We ran MACE-MPA-0 (machine-learned potential) on a two-dimensional crystal of molybdic oxide (uniaxial strain of +1% in the sheet plane, transverse to the shortest primitive vector) and found that its total energy per atom referenced to zero strain is 0.294 meV/atom and its in-plane uniaxial stress (+ tensile, − compressive) is 0.495 N/m.

We ran PBEsol on PtHgIn (space group P3m1) (-2.4% biaxial strain in the (0001) plane) (remark: doubtful) and found that its total energy per atom referenced to zero strain is 9.880 meV/atom.

We ran rev-vdW-DF2 on orthorhombic tungsten dioxydifluoride (space group Pmc21, no. 26) (under biaxial strain of -1% in the (100) plane) and found that its total energy per atom referenced to zero strain is 2.963 meV/atom and its half-trace of the in-plane stress tensor (compression negative) is -2.100 GPa.

We ran PBE+D3(BJ) on trigonal HfSnPtSe6 (space group P3m1, no. 156) (+2% axial strain in the [1-100] direction) and found that its total energy per atom referenced to zero strain is 2.914 meV/atom and its uniaxial stress (tension positive) is 2.040 GPa.

We ran rigid-ion Morse (force field) on BaSrTi2O6 (space group Fm-3m) (+1.5% biaxial strain in the (001) plane, other dimensions held) and found that its total energy per atom referenced to zero strain is 6.100 meV/atom and its half-trace of the in-plane stress tensor (compression negative) is 5.018 GPa.

We ran MACE-MPA-0+D3(BJ) (machine-learned potential) on monoclinic WMo2S6 (space group Cm, no. 8) (-0.75% axial strain in the [010] direction) and found that its total energy per atom referenced to zero strain is 0.887 meV/atom and its uniaxial stress (tension positive) is -2.154 GPa.

When monoclinic ordered Hf0.5Zr0.5O2 (space group Pc, no. 7) (-4.5% equibiaxial strain in (001), other strain components zero) is calculated with PBEsol, the total energy per atom referenced to zero strain is 89.03 meV/atom and the half-trace of the in-plane stress tensor (compression negative) is -30.98 GPa.

We ran PBE+U on SnGeTi2O8 (space group Pmmm) (+0.8% uniaxial strain along [001]) (remark: doubtful: it includes the strain energy of another functional's geometry) and found that its total energy per atom referenced to zero strain is -2.807 meV/atom.

When monoclinic Sn3S5Se (space group Cm, no. 8) ([100], [010] shear strain component = +2.25%) is calculated with PBE+D3(BJ), the total energy per atom referenced to zero strain is 0.715 meV/atom and the shear stress σs is 0.445 GPa.

We ran SevenNet-0 (machine-learned potential) on tetragonal SrPbZr2O6 (space group I-42m, no. 121) (+1% axial strain in the [100] direction) and found that its total energy per atom referenced to zero strain is 0.763 meV/atom and its uniaxial stress (tension positive) is 1.690 GPa.

When hexagonal gallium(III) nitride (under biaxial strain of +0.5% in the (0001) plane) is calculated with GFN1-xTB (tight binding), the total energy per atom referenced to zero strain is 0.435 meV/atom and the half-trace of the in-plane stress tensor (compression negative) is 1.070 GPa.

When tetragonal potassium tetrafluoroargentate(II) (space group I4/mmm, no. 139) (under biaxial strain of +0.75% in the (110) plane) is calculated with PET-MAD-S 1.6 (machine-learned potential), the total energy per atom referenced to zero strain is 0.407 meV/atom and the half-trace of the in-plane stress tensor (compression negative) is 0.445 GPa.

When a two-dimensional crystal of germanium monoselenide (biaxially strained in plane by +1.5%) is calculated with PET-OMAD-S (machine-learned potential), the total energy per atom referenced to zero strain is 3.449 meV/atom and the average in-plane stress (tensile positive) is 0.877 N/m.

When FeSi-type cobalt monosilicide (under biaxial strain of +1.5% in the (111) plane) is calculated with GFN1-xTB (tight binding), the total energy per atom referenced to zero strain is 4.306 meV/atom and the half-trace of the in-plane stress tensor (compression negative) is 3.925 GPa.

When trigonal Ba3SrTa2O9 (space group P-3m1, no. 164) (under biaxial strain of -1.5% in the (0001) plane) is calculated with MACE-MPA-0 (machine-learned potential), the total energy per atom referenced to zero strain is 4.208 meV/atom and the half-trace of the in-plane stress tensor (compression negative) is -2.857 GPa.

When tetragonal K3NbO8 (space group I-42m, no. 121) (+3.6% equibiaxial strain in (100), other strain components zero) is calculated with PBEsol, the total energy per atom referenced to zero strain is 7.385 meV/atom and the half-trace of the in-plane stress tensor (compression negative) is 2.235 GPa.

We ran PET-OMat-S (machine-learned potential) on hexagonal Ti6GaPb (space group P-6m2, no. 187) (+2% axial strain in the [11-20] direction) and found that its total energy per atom referenced to zero strain is 0.213 meV/atom and its uniaxial stress (tension positive) is 0.275 GPa.

When tetragonal Li2La2Ti3O10 (space group I4/mmm, no. 139) (+1.5% equibiaxial strain in (110), other strain components zero) is calculated with PET-OMat-S+D3(BJ) (machine-learned potential), the total energy per atom referenced to zero strain is 4.327 meV/atom and the half-trace of the in-plane stress tensor (compression negative) is 3.929 GPa.

We ran PET-OMAD-S (machine-learned potential) on monoclinic niobium diantimonide (space group C2/m, no. 12) (under biaxial strain of -3.6% in the (010) plane) and found that its total energy per atom referenced to zero strain is 37.60 meV/atom and its half-trace of the in-plane stress tensor (compression negative) is -7.924 GPa.

We ran WC on rhombohedral LiInHf2O6 (space group R3, no. 146) (-1% axial strain in the [0001] direction) and found that its total energy per atom referenced to zero strain is 0.575 meV/atom and its uniaxial stress (tension positive) is -1.506 GPa.

We ran PBEsol on K2TeO3 (space group P-3) (-4.5% biaxial strain in the (0001) plane) and found that its total energy per atom referenced to zero strain is 20.48 meV/atom and its half-trace of the in-plane stress tensor (compression negative) is -3.653 GPa.

We ran MACE-MPA-0 (machine-learned potential) on GeSiO4 (space group Cc) (-1.6% biaxial strain in the (001) plane) and found that its total energy per atom referenced to zero strain is 1.872 meV/atom and its half-trace of the in-plane stress tensor (compression negative) is -1.159 GPa.

When tetragonal lead titanium oxide (under biaxial strain of -1.2% in the (001) plane) is calculated with PBE (remark: doubtful: it relaxed to a cell whose proportions differ from the given one's by over 8%), the total energy per atom referenced to zero strain is 2.114 meV/atom and the half-trace of the in-plane stress tensor (compression negative) is -2.019 GPa.

We ran Vashishta (force field) on 4H-carborundum (under biaxial strain of +1.5% in the (0001) plane) and found that its total energy per atom referenced to zero strain is 6.282 meV/atom and its half-trace of the in-plane stress tensor (compression negative) is 6.331 GPa.